Calculated properties

Q: What does r²SCAN+rVV10 with HSE06 band edges give for MgSiN2(010) (Pna21) grown on MgPdF6(01-12) (R-3)?
A: The valence offset (film less substrate) is 2.93 eV and the conduction offset (film less substrate) is 4.28 eV.

Task: estimate the r²SCAN+rVV10 with HSE06 band edges result for R-3m KSmS2(10-14) on F-43m InP(110) (remark: 4f levels left out).
Answer: valence offset (film less substrate) -1.23 eV and conduction offset (film less substrate) 0.476 eV

Q: What does r²SCAN+rVV10 with HSE06 band edges give for ScAlO3(001) (Pnma) grown on Ca3V2O8(100) (C2/m)?
A: The valence offset (film less substrate) is 0.591 eV and the conduction offset (film less substrate) is 2.12 eV.

Q: What does r²SCAN+rVV10 with HSE06 band edges give for R-3c Al2O3(01-12) on Pnma BaSi2O5(100)?
A: The valence offset (film less substrate) is 1.15 eV and the conduction offset (film less substrate) is 2.67 eV.

Task: estimate the r²SCAN+rVV10 with HSE06 band edges result for Fm-3m YN(100) on Pca21 HfO2(100).
Answer: valence offset (film less substrate) 2.44 eV and conduction offset (film less substrate) -2.54 eV

Task: estimate the r²SCAN+rVV10 with HSE06 band edges result for RbDyS2(11-20) (R-3m) grown on Si(111) (Fd-3m), lattice match 2 (remark: 4f levels left out).
Answer: valence offset (film less substrate) -2.08 eV and conduction offset (film less substrate) -0.0528 eV

Q: What does r²SCAN+rVV10 with HSE06 band edges give for KF(100) (Fm-3m) grown on BN(0001) (P63/mmc)?
A: The valence offset (film less substrate) is -1.04 eV and the conduction offset (film less substrate) is 1.84 eV.

Task: estimate the r²SCAN+rVV10 with HSE06 band edges result for YOF(0001) (R-3m) grown on PbTiO3(100) (Pm-3m).
Answer: valence offset (film less substrate) -1.29 eV and conduction offset (film less substrate) 2.66 eV